Simulation summary

MnP-type PdSi (Pnma), Pt substituting for Pd, 1 in 16 by PBEsol -> mean density of states in a window of roughly ±0.4 eV centred on EF 0.273 states/eV per atom
CoTeMoO6, neutral vacancy on the Co sublattice (VCo) in a sheet, 36-atom cell by PBEsol (remark: not the ground state) -> total spin moment per cell 11 μ_B, largest local magnetic moment (spin contribution) 2.774 μ_B
Cd3HgS4 (Amm2) by MS2 -> hole effective mass (harmonic mean over directions) 0.274 m₀
Ti6MoCo5 (Cmmm) by HISS -> mean density of states in a window of roughly ±0.4 eV centred on EF 0.474 states/eV per atom